compound & symmetry & case & method & remark & result \\
\hline
RuPd₃Ir₂Si₃ & Imm2 & - & PBEsol & - & volume 13.9 Å³/atom \\
Ti₃CrSi₄ & R3̄m & - & r2SCAN & - & density of states within about 0.2 eV of the Fermi level 0.511 states/eV per atom \\
Pt₅NiAu₄ & P4/mmm & - & PBEsol & - & volume 15.3 Å³/atom \\
RuB & P-6m2 & +1.6% uniaxial strain along [11-20], other dimensions held & r2SCAN & - & mean distance to the nearest neighbour 2.184 Å; shortest distance from B to its first shell of neighbours 2.184 Å; longest distance from B to its first shell of neighbours 2.193 Å \\
Ba3GeO & Pm-3m & - & rMS-RPBEl & - & formation energy -1.25 eV/atom \\
ZrSnPtSe₃Te₃ & Cm & +2.4% biaxial strain in the (100) plane & r2SCAN+D3(BJ) & - & lattice constant a 36.53 Å; lattice constant b 3.979 Å; lattice constant c 6.877 Å; density 6.934 g/cm³; mean distance to the nearest neighbour 2.707 Å; shortest distance from Pt to its first shell of neighbours 2.531 Å \\
W₂MoSiC₄ & P3m1 & - & PBEsol & - & volume 11.9 Å³/atom \\
C₂₀H₁₈ & C2 & +3.6% biaxial strain in the (001) plane, other dimensions held & B1WC & - & calculated band gap 4.13 eV \\
KLaZrTiO₆ & F4̄3m & - & QSGW & - & calculated band gap 4.77 eV \\
CoIn8 & P-62m & -0.75% biaxial strain in the (0001) plane & r2SCAN & doubtful & energy relative to the unstrained cell 0.754 meV/atom \\
Ga₂B₂P₃Sb & R3m & +1.5% biaxial strain in the (0001) plane & TPSSh & - & calculated smallest direct gap 1.062 eV \\
CdZn₇S₆Se₂ & P3m1 & - & r2SCAN & - & electron effective mass 0.19 m_e \\